Formula; Symmetry; System; Theory; Remark; Result
the aqueous cleavage of the Ge-Ge bond of GeH(OH)2-GeH3 (a cluster model of germanium) by HF with H3O⁺; -; 3 further explicit waters, etchant at 1 mol/L, its parts already together, associative path; B3LYP-D4/C-PCM; "this method missed its lab check; ωB97M-V's barriers for Ge and SiGe are far above those from measured etch rates"; Gibbs energy rise at 25 °C (between the two points that set ωB97M-V's barrier) 167.0 kJ/mol
elementary step HfCl4(ads) + SiI3(ads) → HfCl3(ads) + SiClI3(ads) on Si-terminated HfSi(210) (b < c < a axis setting); -; -; rev-vdW-DF2; "this method missed its lab check; an adsorbate has partly split; close to its periodic image, so may depend on the cell's size; the barrier may be too low, as DFT didn't follow the whole path; a much lower path may exist"; activation barrier from the separately adsorbed reactants 1.73 eV
HfZrO4; P-1; Fe on Hf's site, an ordered alloy; hybrid DFT (HSE06); -; "distance from the Fe atom to its nearest neighbour, O (charge +3) 1.77 Å; displacement of the Fe atom from the lattice site (charge +3) 0.50 Å; distance from the Fe atom to its nearest neighbour, O (charge +2) 1.76 Å; displacement of the Fe atom from the lattice site (charge +2) 0.46 Å; distance from the Fe atom to its nearest neighbour, O (charge -1) 1.95 Å; displacement of the Fe atom from the lattice site (charge -1) 0.13 Å"
interstitial H in amorphous In-Ga-Zn-O with an In:Ga:Zn atomic ratio of 2:1:1; -; simulation cell of 171 atoms, sample ID 8, Fermi level at the conduction band bottom, energies vs. ½H2; HSE06 (relaxed in HSE06); "a learned potential made the glass; the activation energy is too high, to judge by measurements"; lowest formation energy plus long-range migration barrier (charge +1) 0.12 eV
amorphous SiO2 (densified) containing one interstitial Co atom; -; net charge +2, mean of per-cell minimum-energy sites; DFT (r2SCAN); the glass is a bond-switching model; "Bader charge of Co 1.43 e; net spin moment 3 μB"
a-GaZnO (Ga:Zn = 1:1); -; "Ga atom (with a share of the trapped electrons; neighbours O at 1.83, 1.87 and 1.92 Å; nearest metal Zn at 2.48 Å; 1.68 Å from the defect) at an O vacancy (charge 0; the missing O was bonded to 1 Ga and 2 Zn; nearest metals Zn at 1.4 Å, Ga at 1.7 Å, Zn at 1.9 Å, Ga at 3.1 Å and Ga at 3.4 Å)"; HSE06 ΔSCF on r2SCAN geometries; "not checked against measurements; a learned potential made the glass"; core-level Ga 2p binding-energy shift (relative to its element's mean in the defect-free film) -0.44 eV
Ta(CH3O)3(NH2)* → Ta(CH3O)2(NH2)* + CH3O* on TaN(10-11) (ε phase, N-term.); -; -; r2SCAN+rVV10//rev-vdW-DF2; the same calculation in rev-vdW-DF2 missed its lab check; activation barrier from the adsorbed reactant 0.80 eV
a-In–Ga–Zn–O with cation ratio In:Ga:Zn = 2:1:2; -; O atom (bonded to 2 In, 1 Ga and 1 Zn at 2.01 to 2.27 Å), defect-free quenched configuration #5; DFT (r2SCAN); "such values missed their lab check; a learned potential made the glass; the sign means little, as η is near 1"; "quadrupole coupling C_Q of ¹⁷O -1.96 MHz; field-gradient asymmetry η 0.91"